DFT results

- O at an interstitial site in amorphous InGaZnO4 formed by cooling at 3 K/ps, at a site where it rests at charge 0 as a peroxide ion, with O bonded to Ga at 2.04 Å, Zn at 2.13 Å, In at 2.27 Å, and O bonded to In at 2.16 Å, In at 2.20 Å: HISS (remark: a learned potential made the glass; not checked against measurements, and a related check on crystals missed; a single hole may be bound too weakly; one site in one model; includes a lasting rearrangement of the glass) transition level below conduction band (0/-1) 0.30 eV, transition level above valence band (0/-1) 3.10 eV